DFT results

According to r²SCAN+rVV10, a surface O atom (bonded to Al, and to Si of the adsorbate; level with the adsorbate-free surface's top heavy atom) beside the adsorbed product of the step O-H* + SiMe3(NMe2) → O-SiMe3* + HNMe2 on hydroxylated (0001)-oriented α-Al2O3 slab with 5.1 singly coordinated and 5.1 bridging OH groups per nm² (adsorbate coverage of 0.73 per nm²) (remark: the product may have lower forms) has an interatomic distance between bonded O and Al atoms of 1.69 Å and an O(surface)-Si(adsorbate) bond distance of 1.63 Å.
According to r²SCAN + transition-state theory, H interstitial in 4:1:1 (In:Sn:Zn) amorphous In-Sn-Zn oxide (S1 (150-atom structural model)) (remark: a learned potential made the glass; the activation energy is too high, to judge by measurements on In-Ga-Zn oxides) has an Arrhenius Ea of defect diffusivity D, charge +1, 100–400 °C of 0.98 eV and a log10 of the diffusion pre-exponential factor D0 in cm²/s, charge state +1, 100 to 400 °C of -1.7.
At the RPBE ΔSCF on r²SCAN+rVV10 geometries level, an O atom (in CH2O; bonded to H and C; donating an H bond to O) of reacted HCOOH (split into CH2O (on W) and O (on W)) on W(110)-(2×1)-O (θ = 1/2, 3-fold hollow sites) (adsorbate coverage of 0.88 per nm²) (remark: not checked against measurements; other products may be lower) shows an O 1s BE shift (adsorbate-free surface WF added, ref. O bound to H and C in HCOOH gas) of -3.60 eV.
According to RPBE//rev-vdW-DF2, CH3CCHC adsorbed on the Rh (100) facet (remark: the same calculation in rev-vdW-DF2 missed its lab check) has a formation energy w.r.t. CH4(g) + H2(g) of 4.80 eV.
According to rev-vdW-DF2//r²SCAN+rVV10, the reaction O-Zr(C5H5)(NMe2)2* + H2 → O-ZrH(C5H5)(NMe2)* + HNMe2 (co-reactant's ligand exchange; following O-H* + ZrCp(NMe2)3 → O-Zr(C5H5)(NMe2)2* + HNMe2; the grafted Zr is bonded to one O of the surface) on α-cristobalite SiO2(101) with 4.9 single silanols per nm² (1.63 nm² cell) (remark: r2SCAN+rVV10 missed its lab check on barriers) has an Ea (from the adsorbed state) of 1.03 eV and a TS energy relative to isolated reactants of 0.93 eV.
According to r²SCAN+rVV10, a slab model of the monoclinic ZrO2 (-111) surface (P21/c, free-standing, 6 cation layers) (1 Zr of the second cation layer replaced by Mg, with 1 O vacancy, per 44 Å² cell, no adsorbates) (remark: not checked against measurements; includes a move of the O vacancy to the surface) has a Mg solution energy with rocksalt MgO as source and monoclinic ZrO2 as sink of 1.359 eV per Mg and a ΔE_vac(doped) − ΔE_vac(undoped) with ΔE_vac taken as dopant-side face minus far face of -0.65 eV.
According to HSE06, a zirconium dopant on a lead site (Zr(Pb)) in B1 PbS (atoms exchanged with reservoirs of the pure elements) (remark: a hybrid suits this metal reservoir poorly; not checked against measurements) has an E_form (EF at midgap) of -3.27 eV, an energetically most favorable charge state, Fermi level halfway between VBM and CBM of 2 e and a defect formation energy ΔHD,q (q = +2, EF = EV) of -4.08 eV.
At the r²SCAN+rVV10 level, the reaction CoCl2(CO)* + 2 H* (on O) → Co vacancy holding 2 H + CoCl2(CO)(g) at a top Co atom (originally bonded to 5 O) on clean CoO(100) (1.42 nm² supercell) (remark: not checked against measurements; a state may be metastable; a structure isn't fully relaxed; another spin state is close in energy; its electronic state is in doubt) shows an energy to desorb the etch product of 3.46 eV.
At the r2SCAN level, a carbon dopant on an oxygen site (C(O)) in cubic perovskite TiSrO3 shows a Bader charge on C for defect charge state q = +6 of 2.26 e.
According to HSE06, a zinc dopant on a tin site (Zn(Sn)) in tetragonal rutile SnO2 (charge 0, spin 1, about C2v symmetry, nucleus: Sn with 6 O at 2.05 to 2.08 Å, 4.8 Å from the atom with the most spin, mean of 4 alike) (remark: a lower, rearranged state exists) has a net unpaired spin inside the atomic Voronoi polyhedron of 0.000 electrons.
According to PBEsol ΔSCF on r²SCAN+rVV10 geometries, a C atom (bonded to 2 H and C, and to Si of the surface) of intact adsorbed C2H4 on adsorbate-free β-Si3N4(0001) (adsorbate coverage of 0.67 per nm²) (remark: not checked against measurements; the surface is metastable, as it has a lower form) has a ΔEB(C 1s) relative to C coordinated by 2 H and one C in C2H4 gas of -1.43 eV.
At the r2SCAN level, the V_Si–B complex in MoSi2 (I4/mmm, tetragonal) (5 Si and 5 Mo around the boron atom) shows a d_min(B-Si) of 2.38 Å, a d_min(B-Mo) of 2.51 Å and a distance from B to the nearest ideal Si lattice site (vacant) of 0.14 Å.
At the r2SCAN level, an ordered alloy formed by replacing 1 out of every 4 Al atoms with Y in AlN (P63mc, hexagonal) (WZ, Al3YN4 cell, P3m1, net charge 0, full Y (0001) planes, pure shear on the (10-10)[-12-10] slip system, other σij relaxed) (remark: the cell distorts with no load, and only one orientation of that was followed; a plane has slipped, so the cell is no longer wurtzite) shows a separation of the aluminum–nitrogen neighbours most extended by the load when sheared to 0% strain of 1.977 Å, a separation of the aluminum–nitrogen neighbours most extended by the load when sheared to 1.4% strain of 1.985 Å, a separation of the aluminum–nitrogen neighbours most extended by the load when sheared to 3.5% strain of 1.996 Å, a separation of the aluminum–nitrogen neighbours most extended by the load when sheared to 7% strain of 2.014 Å, a separation of the aluminum–nitrogen neighbours most extended by the load when sheared to 10.5% strain of 2.030 Å and a separation of the aluminum–nitrogen neighbours most extended by the load when sheared to 14% strain of 2.044 Å.
According to ωB97M-V//r²SCAN+rVV10, the reaction PbBr* + F* + SiBr4(g) → PbBr2* + SiFBr3(g) at a top Pb atom (originally bonded to 7 F) on (111) surface of β-PbF2 (1.35 nm² supercell) (remark: not checked against measurements; may include a rearrangement of the surface) has an energy change on ligand uptake of -1.20 eV.
According to PBEsol on HSE06 geometries, Cd on Ga's site next to S on N's site in wurtzite GaN (P63mc) (charge +1, spin 1/2, about C1 symmetry, nucleus: Ga with 4 N at 1.94 Å, 1.94 Å from the atom with the most spin) (remark: the isotropic part lacks core polarization) has a ⁶⁹Ga isotropic hyperfine coupling of -41.6 MHz and a ⁶⁹Ga anisotropic hyperfine parameter b (A∥ = a + 2b) of 1.70 MHz.
At the RPBE//rev-vdW-DF2 level, the cleavage of SiCl4* into SiCl3* and Cl* on the (100) face of Co/Si-terminated CoSi predosed with 2.6 acac per square nanometre (1.56 nm² cell, acac: acetylacetonate) (remark: it binds differently on the clean surface; the clean surface's cell may differ in width) shows a TS energy shift, covered minus clean surface, gas-referenced of 1.19 eV.